First-principles data

LDA gives Cs2AgNbS4 (Fddd) (remark: doubtful: it includes the strain energy of another functional's geometry) a formation energy of -1.19 eV atom⁻¹.

HSE06 predicts that Ag2Pt2AlGa (Pm) (remark: doubtful: it includes the strain energy of another functional's geometry) has a formation energy of -0.50 eV atom⁻¹.

LDA gives Sb2STe2 (Pm) (remark: doubtful: it includes the strain energy of another functional's geometry) a formation energy of -0.15 eV atom⁻¹.

HSE06 predicts that Ca2V3O8 (C2/m) has a formation energy of -2.87 eV atom⁻¹.

HSE06+D3(BJ) gives TiTe (P4/nmm) (remark: doubtful: it includes the strain energy of another functional's geometry) a formation energy of -0.81 eV atom⁻¹.

r2SCAN+rVV10 predicts that Sr3CoC3P2N (Pm) has a formation energy of -0.46 eV atom⁻¹.

PBEsol predicts that Pd6MgIn (Cmmm) has a formation energy of -0.45 eV atom⁻¹.

SCAN predicts that HfZr2Ga2 (P4/mbm) (remark: doubtful: it includes the strain energy of another functional's geometry) has a formation energy of -0.63 eV atom⁻¹.

r2SCAN predicts that TiPtS3O (Cm) has a formation energy of -0.98 eV atom⁻¹.

LDA predicts that ZrSn3S7Se (Pm) (remark: doubtful: it includes the strain energy of another functional's geometry) has a formation energy of -0.72 eV atom⁻¹.

BEEF-vdW predicts that Y6BiSe5 (C2/m) (remark: doubtful: it includes the strain energy of another functional's geometry) has a formation energy of -1.57 eV atom⁻¹.

LDA predicts that Pb4CdS5 (I4/m) (remark: doubtful: it includes the strain energy of another functional's geometry) has a formation energy of -0.58 eV atom⁻¹.

r2SCAN-L predicts that TaMo2S3Se3 (Cm) (remark: doubtful: it includes the strain energy of another functional's geometry) has a formation energy of -0.90 eV atom⁻¹.

revTPSS predicts that Bi2S2Se (Immm) (remark: doubtful: it includes the strain energy of another functional's geometry) has a formation energy of -0.36 eV atom⁻¹.

r2SCAN gives La2Y4Li5Ag (I4/mmm) a formation energy of 0.04 eV atom⁻¹.

LAK gives Mg4PbSe5 (Imm2) (remark: doubtful: it includes the strain energy of another functional's geometry) a formation energy of -1.22 eV atom⁻¹.

HSE06 predicts that SrWO3 (Imma) (remark: doubtful: it includes the strain energy of another functional's geometry) has a formation energy of -2.33 eV atom⁻¹.

HSE06 predicts that RbTl2ClBr2 (Cm) has a formation energy of -1.33 eV atom⁻¹.

PBEsol gives YbCu2Si2 (I4/mmm) a formation energy of -0.56 eV atom⁻¹.

BEEF-vdW gives TiNi2Te3 (P21/m) a formation energy of -0.46 eV atom⁻¹.

rev-vdW-DF2 gives TaS3 (P21/m) a formation energy of -0.99 eV atom⁻¹.

PBEsol gives Sn3SiSe8 (C222) a formation energy of -0.10 eV atom⁻¹.

PBEsol gives Ag2In5Sn (Cm) a formation energy of 0.02 eV atom⁻¹.

r2SCAN gives SrCo2GeN (Cmcm) a formation energy of -0.38 eV atom⁻¹.

r2SCAN+rVV10 predicts that Ti2CoGa (P4/mmm) has a formation energy of -0.37 eV atom⁻¹.

OFR2 gives Nb2MoSe2Te4 (P3m1) (remark: doubtful: it includes the strain energy of another functional's geometry) a formation energy of -0.49 eV atom⁻¹.

PBEsol gives zircon LuVO4 a formation energy of -3.04 eV atom⁻¹.

BEEF-vdW gives La3Cu2Sn2 (Immm) (remark: doubtful: it includes the strain energy of another functional's geometry) a formation energy of -0.52 eV atom⁻¹.

PBEsol predicts that Sr2Cu2BiSb (C2/m) has a formation energy of -0.62 eV atom⁻¹.

r2SCAN+rVV10 predicts that Ti5In2Bi (I4/mmm) has a formation energy of -0.24 eV atom⁻¹.

PET-OMat-S (machine-learned potential) predicts that Ga5Sb3Se3 (Pmm2) has a formation energy of -0.31 eV atom⁻¹.

HSE06 predicts that ScTi2Zn6 (P6/mmm) (remark: doubtful: it includes the strain energy of another functional's geometry) has a formation energy of -0.21 eV atom⁻¹.